Within DFT-r2SCAN, ScAgZn (space group P6$_{3}$/mmc) is found to have an average Bader charge of Sc of 1.53 e, an average Bader charge of Ag of -1.11 e and an average Bader charge of Zn of -0.42 e.